First-principles data

crystal; symmetry; system; method; remark; highest zone-center phonon [cm-1]; expt.
trigonal In2AlP2Sb; P3m1; -; r2SCAN; without LO-TO splitting; 424; -
trigonal Sc5FeSe6; P-31m; -; PBEsol; "not the ground state; without LO-TO splitting"; 289; -
rhombohedral CdSnPAs; R3m; -; HSE06; without LO-TO splitting; 336; -
MgZn2S3; P3m1; -; HSE06; without LO-TO splitting; 402; -
orthorhombic Ga5AlAs4Sb2; Pmm2; -; r2SCAN; without LO-TO splitting; 349; -
TaMo5; Cmmm; -; EAM (force field); without LO-TO splitting; 273; -
NbAg4; I4/m; on the lattice of NbPd4; HSE06; without LO-TO splitting; 236; -
monoclinic SrY2F8; C2/m; -; PBEsol; without LO-TO splitting; 453; -
C; Fd-3m; -2.4% biaxial strain in the (110) plane; r2SCAN; without LO-TO splitting; 1415; unstrained C (diamond, Fd-3m): highest zone-centre phonon 1332 cm⁻¹ (single crystal, Raman)
tetragonal Sc3Ni2Hg; P4/mmm; lattice fixed to that of Sc3Ni2Zn; r2SCAN; without LO-TO splitting; 308; -
monoclinic IrRhPt10; C2/m; -; r2SCAN; without LO-TO splitting; 204; -
tetragonal Ni2Ag2SnSb; P4mm; lattice fixed to that of Ag2Au2SnSb; r2SCAN; without LO-TO splitting; 142; -